Calculated properties

Crystal	Case	Theory	Remark	Result
isolated neutral Cu–Cs diatomic system	putative electronic ground state	scalar-relativistic r²SCAN	-	energy of the highest occupied orbital at an internuclear distance of 2.4 Å -3.39 eV
the gas-phase reaction MoOF4 + Si(NH2)4 → MoO(NHSi(NH2)3)F3 + HF	second reactant: a molecular model of an amino group; surface modeled: silicon nitride	PBE0-D3(BJ)//ωB97X-D3(BJ) (ωB97X-V for some structures)	not checked against measurements; the new group bends back onto the metal, which a surface may not allow	Δ_rH(298 K) -22.9 kJ/mol